{"compound": "Mg3ZnO4", "space_group": "Pm-3m", "system": "Sb on Zn's site", "method": "the study of a defect in HSE06 (with r2SCAN's lattice and size correction)", "deepest defect energy level above the VBM or below the CBM, whichever is closer (DFT-HSE06) [eV]": 1.70}
{"compound": "TlAs₃O₈", "space_group": "P-3", "method": "HSE06", "net magnetic moment μ [μB per atom]": 0.0}
{"compound": "titanium zinc antimonide (Ti₆ZnSb)", "space_group": "Pm-3", "system": "(201) face", "method": "r2SCAN", "surface energy per unit area [J/m2]": 1.7}
{"compound": "α-magnesium sesquicarbide", "method": "HSE06", "theoretical band gap [eV]": 2.4}
{"compound": "Ga₄SnSb₂S(112) surface", "space_group": "I-42m", "method": "r2SCAN+rVV10", "remark": "may be polar", "surface energy per unit area [J/m2]": 0.8}
{"compound": "MnNi4Zn3", "space_group": "R-3m", "system": "(01-18) surface", "method": "r2SCAN", "r2SCAN E_ads(H₂S, molecular) [eV]": -0.50}
{"compound": "Mg₂InAsN₄", "space_group": "Pmn2₁", "method": "G0W0 from r2SCAN (with r2SCAN's spin-orbit coupling added)", "smallest direct bandgap in single-shot GW (G₀W₀) with spin–orbit effects [eV]": 3.36, "theoretical minimum direct gap minus fundamental gap from G0W0 with spin-orbit coupling [eV]": 0.07}
{"compound": "Bi4Sb2S9", "space_group": "C2/c", "system": "(11-1) surface", "method": "r2SCAN+rVV10", "surface energy per unit area [J/m2]": 0.3}
{"compound": "Mg₂Si₅N₈", "space_group": "Cc", "system": "start: r²SCAN", "method": "GW (G0W0 from r2SCAN)", "theoretical band gap [eV]": 5.4}
{"compound": "Ge₂Te₃", "space_group": "R-3m", "method": "r2SCAN+rVV10", "modulus of rigidity [GPa]": 8, "Young's modulus E [GPa]": 21}
{"compound": "Zr₃GeO₈", "space_group": "I-42m", "method": "HSE06", "K_HSE06 [GPa]": 221, "G_HSE06 [GPa]": 61, "modulus of elasticity (HSE06) [GPa]": 169}
{"compound": "monazite-type strontium selenate(001) surface", "method": "r2SCAN", "surface energy per unit area [J/m2]": 0.4}
{"compound": "Y₄C₂I₅", "space_group": "C2/m", "method": "r2SCAN+rVV10", "modulus of rigidity [GPa]": 21, "Young's modulus E [GPa]": 54}
{"compound": "praseodymium bismuth zirconium oxide (PrBi₇Zr₆O₂₄)", "space_group": "P1", "method": "r2SCAN", "E_form [eV atom⁻¹]": -2.6}
{"compound": "SrHg12Cd11O24", "space_group": "C2/m", "system": "(10-2) surface", "method": "r2SCAN", "remark": "perhaps lowered by a distortion", "surface energy per unit area [J/m2]": 0.5}
{"compound": "Ta₄SiC₂", "space_group": "Cmcm", "method": "r2SCAN", "mean atomic volume [Å3/atom]": 13}
{"compound": "stannite-type Cu₂ZnGeTe₄", "system": "neutral vacancy on the Te sublattice (V_Te), tellurium chemical potential at its upper limit", "method": "r2SCAN+rVV10", "formation energy E_f [eV]": 2.1}
{"compound": "VSCl", "space_group": "C2/m", "method": "r2SCAN+D4", "exfoliation energy [meV/Å^2]": 13.6}
{"compound": "thorium iron boride (Th₂FeB₁₀)", "space_group": "Pbam", "method": "r2SCAN", "ρ [g/cm^3]": 7.90, "energy above the convex hull of competing phases [meV atom⁻¹]": -57, "cohesive energy (E_coh) [eV atom⁻¹]": 6.65, "DOS(E_F) [per eV per atom]": 0.22}
{"compound": "Ta₅Mo₂ intermetallic", "space_group": "I4/mmm", "method": "r2SCAN", "remark": "60% if the elements aren't told apart", "percentage of total facet area from the dominant form in the equilibrium morphology [%]": 37.8}
{"compound": "ZrPd₆Zn intermetallic", "space_group": "P4/mmm", "system": "(100) face", "method": "r2SCAN", "work function [eV]": 4.7}
{"compound": "Pd2Sb", "space_group": "Cmc21", "system": "(131) surface", "method": "r2SCAN", "surface energy per unit area [J/m2]": 0.9}
{"compound": "Mg4Te3S", "space_group": "Pmm2", "method": "r2SCAN", "theoretical minimum direct band gap [eV]": 2.46}
{"compound": "SiS", "space_group": "Cmc21", "method": "HSE06", "theoretical band gap [eV]": 1.0}
{"compound": "NdTaO₄ (neodymium tantalate)", "space_group": "C2/c", "method": "r2SCAN", "elongation of the crystal's equilibrium form": 1.12, "Wulff shape flatness": 1.347, "percentage of total facet area from the dominant form in the equilibrium morphology [%]": 29, "area-averaged γ of the equilibrium crystal shape (ECS) [J/m2]": 1.08, "energy of formation of a 5 nm nanocrystal [eV atom⁻¹]": -3.377, "particle sphericity from the Wulff construction": 0.92}
{"compound": "W(N₃)₆ (tungsten hexaazide)", "space_group": "P-3", "system": "interstitial Li (Liᵢ)", "method": "the study of a defect (r2SCAN+rVV10, against HSE06's band edges)", "energy of formation of the defect with the Fermi energy at the gap centre, in the growth limit that favours it [eV]": -1.14, "energy to form the interstitial from its elemental reservoir at a mid-gap Fermi level [eV]": -3.14}
{"compound": "Sc₂OsZn intermetallic", "space_group": "Fm-3m", "system": "(331) face", "method": "r2SCAN+rVV10", "surface energy per unit area [J/m2]": 1.9}
{"compound": "RbNaCdO2", "space_group": "C2/c", "method": "r2SCAN+rVV10", "bulk elastic modulus [GPa]": 55}
{"compound": "lead indium telluride (PbIn₄Te₇)", "space_group": "Pmn2₁", "method": "r2SCAN+rVV10", "ρ [g/cm^3]": 5.75, "energy above the convex hull of competing phases [meV atom⁻¹]": 28, "cohesive energy (E_coh) [eV atom⁻¹]": 3.01}
{"compound": "Ta₂TeS₃", "space_group": "P3m1", "method": "r2SCAN", "remark": "the magnetic order is undecided", "largest atom-resolved magnetic moment [μB]": 0.31, "μ_0M [T]": 0.12, "spin polarization ratio at the Fermi energy (absolute value) [%]": 54, "energetic preference for ferromagnetism over the lowest-lying alternative ordering [meV per magnetic atom]": 0.0}
{"compound": "nickel zinc germanide (Ni₁₅Zn₄Ge)", "space_group": "P4/mmm", "method": "r2SCAN", "largest atom-resolved magnetic moment [μB]": 0.54, "μ_0M [T]": 0.34, "spin polarization ratio at the Fermi energy (absolute value) [%]": 59, "energetic preference for ferromagnetism over the lowest-lying alternative ordering [meV per magnetic atom]": 12}
{"compound": "silver magnesium tin sulfide (Ag₂MgSnS₄)", "space_group": "I-4", "method": "r2SCAN+rVV10", "theoretical band gap [eV]": 1.2}